Computed values

Crystal  Space group  System  Method  Remark  Result
InMgF3  No. 148  -  r2SCAN+rVV10  -  cell volume per atom 16 Å³ per atom
IrMnSrO6  No. 33  -  r2SCAN meta-GGA  -  total magnetic moment per atom 0.0 Bohr magnetons per atom
Li13Zn5Si2  R3m  -  DFT (PBE)  -  cell volume per atom 15 Å³ per atom
AlLaKF7  No. 4  -  r2SCANh  -  cell volume per atom 14 Å³ per atom
PBr2Cl11  No. 5  -  r2SCAN+D3  -  total magnetic moment per atom 0.0 Bohr magnetons per atom
NbMnO4  No. 109  -  r2SCAN meta-GGA  -  degree of spin polarisation of a current flowing in the best direction 0.0 %; largest altermagnetic band splitting 0.00 eV; avg. altermagnetic splitting ΔE_avg 0.000 eV; energy by which the lowest altermagnetic ordering is favored over its best non-AM competitor -43.6 meV per magnetic atom
defect chalcopyrite Al2ZnTe4  -  -  r2SCAN meta-GGA  -  bulk modulus B 35 GPa
Cu2K2Te5  No. 63  -  r2SCAN+rVV10  -  mass density 5.37 g/cm3; signed distance to the hull of all other phases (positive above) 7 meV/atom; E_coh per atom 3.02 eV atom⁻¹
PaTh3O8  No. 65  -  r2SCAN meta-GGA  -  maximum local magnetic moment 0.73 Bohr magnetons; μ0M 0.00 T; energy change from FM to the most stable non-FM ordering -16.9 meV per magnetic atom
Cs2Rb3Li2F7  I4/mmm  -  r2SCAN+rVV10  -  E_form -3.0 eV atom⁻¹
LiAlP2  P-421m  -  r2SCANh  -  total magnetic moment per atom 0.0 Bohr magnetons per atom
Ga8O11  No. 12  -  r2SCAN meta-GGA  -  cell volume per atom 11 Å³ per atom
CsHgInF6  Pmmm  -  HSE06 hybrid DFT  -  calculated smallest direct band-gap energy Eg,dir 5.04 eV
Mg8Tm  No. 12  -  r2SCAN meta-GGA  4f moments left out  total magnetic moment per atom 0.0 Bohr magnetons per atom
CuYGe  No. 194  temperature: 2400  PET-MAD, by classical dynamics at 300 K  -  coefficient of linear thermal expansion (CLTE) at room temperature from MD simulations using a universal machine-learning potential 10.9 ×10⁻⁶ K⁻¹
Fe2BaTe4  No. 87  -  r2SCAN linear response, mean field  -  T_N^MFA (linear response) 1556 K
LuTlTe2  No. 166  -  r2SCAN+rVV10  -  cell volume per atom 33 Å³ per atom
Co2BeRb2Se4  No. 134  transition: Néel  r2SCAN linear response, mean field  -  T_N^MFA (linear response) 380 K
Rh10Pt2As3  Cmmm  -  r2SCAN meta-GGA  -  cell volume per atom 15 Å³ per atom
PdNa2P2  No. 14  start: r²SCAN  GW (G0W0 from r2SCAN)  -  calculated electronic band gap 0.6 eV
Mo3Fe2Ca2O9  No. 8  -  r2SCAN+U  -  maximum local magnetic moment 3.87 Bohr magnetons; μ0M 0.00 T; energy change from FM to the most stable non-FM ordering -109 meV per magnetic atom
Fe6Li7O13  No. 148  -  r2SCAN+U  -  mass density 4.23 g/cm3
SrB2O3F2  No. 4  -  r2SCAN meta-GGA  -  total magnetic moment per atom 0.0 Bohr magnetons per atom
TiCoIrPd  Pmmm  -  r2SCAN meta-GGA  -  E_form -0.5 eV atom⁻¹